Calculated properties

Compound & System & Functional & Remark & Result \\
\hline
amorphous organosilicate dielectric (SiCOH) averaging 0.67 methyl groups per silicon atom (simulated as Si$_{27}$C$_{18}$O$_{45}$H$_{54}$) & reaction Si-CH3 + HCl → Si-Cl + CH4 of one molecule with one Si-CH3 bond, product formed by breaking one 1.83 Å Si-C bond singled out for a low TS, attacked Si center bearing 3 O and 1 C, outgoing C attached to 3 H and 1 Si with its other bonds 111°, 111° and 111° from the one that breaks & r2SCAN+rVV10 & the glass is a bond-switching model & Bader charge on Si at the site of attack 3.20 e; Bader charge of the chlorine from the molecule -0.76 e \\
monoclinic (P21/c) Hf0.5Zr0.5O2 with Nd on 12.5% of the cation sites and compensating vacancies on 3.12% of the O sites & stress-free, one quasi-random Hf14Zr14Nd4O62 cell & r2SCAN+rVV10 & not checked against measurements & energy above the polar orthorhombic phase (Pca2_1) -7.4 meV per formula unit \\